First-principles data

ωB97M-V//r²SCAN+rVV10 predicts that the reaction Si-H* + SiH3(NiPr2) → Si-SiH3* + HNiPr2 (ligand exchange on a hydrogen-ended surface) on Si(110):H with one H bonded to each outermost Si (cell cross-section 1.25 nm² parallel to the surface) (remark: not checked against measurements) has an Ea (relative to the adsorbed state) of 1.24 eV, a TS energy vs. separated reactants of 0.69 eV, an energy barrier of the reverse surface reaction, from adsorbed products of 0.94 eV and a max(Ej − Ei) over all states i and later states j of the reaction path, including the desorbed state of 1.25 eV.
r²SCAN+rVV10 predicts that the reaction GeH3Cl(g) → GeH3* + Cl* (dissociative adsorption) at the two atoms of one dimer (bare Ge and bare Ge) on otherwise H-terminated Ge(001)-(2×1) (cell cross-section 2.56 nm² parallel to the surface) (remark: this method missed its lab check on barriers) has an Ea (relative to the adsorbed state) of 0.45 eV, a TS energy vs. separated reactants of -0.18 eV, a reverse activation energy of 1.85 eV and an energetic span of the reaction path (largest rise from any state to a later one) of 0.45 eV.
HSE06-D3(BJ)//r²SCAN+rVV10 gives the etch step (*O)2SiF(OH) + HCl(g) → (*O)2SiClF + H2O(g) (HCl replacing OH) on amorphous SiO2 (4.1 OH/nm²) (Si site with initial d(Si–F) = 1.59 Å and d(Si–O) = 1.59, 1.61, 1.63 Å, 1.45 nm² supercell) (remark: r2SCAN+rVV10 missed its lab check on barriers; one patch of a glass that a learned potential made; one site of one small amorphous model; the reference surface relaxed to a lower form; the surface is metastable, as it has a lower form) an activation energy Ea, referenced to the adsorbed state of 0.94 eV.
r²SCAN+rVV10 gives the reaction O-Ti(NEtMe)3* + H2O → O-Ti(NEtMe)2(OH)* + HNEtMe (co-reactant's ligand exchange; following O-H* + Ti(NEtMe)4 → O-Ti(NEtMe)3* + HNEtMe; the grafted Ti is bonded to one O of the surface) on hydroxylated anatase TiO2(001), with 4.7 terminal OH per nm² (1.28 nm² cell) (remark: this method missed its lab check on barriers; a barrierless path may exist; a higher saddle may lie on the way; the saddle covers only a later part of the step; the starting surface has a lower form) an E_act, measured from the start of the reaction coordinate of 0.01 eV, a TS energy vs. separated reactants of -0.92 eV and a max(Ej − Ei) over all states i and later states j of the reaction path, including the desorbed state of 0.58 eV.